Crystal; System; Method; Remark; Absolute vacuum-level difference between the two surfaces [eV]
free-standing ZrO2 slab (parent phase: monoclinic P21/c, orientation: (001), cation layers: 6); double-sided H2O adsorption, 4 per side per 27 Å² cell; r2SCAN on r2SCAN+rVV10 geometries; "not checked against measurements; some molecules are loosely bound and turn easily; sensitive to the arrangement of H"; 0.01
a free-standing (112) film of 8 cation layers cut from tetragonal (P42/nmc) HfO2; indexed on a 3.6 × 3.6 × 5.2 Å cell, with 3 H2O taken up on each face per 36 Å² cell; r2SCAN on r2SCAN+rVV10 geometries; "not checked against measurements; it may have no barrier to the lower form; some molecules are loosely bound and turn easily; sensitive to the arrangement of H; only metastable"; 0.00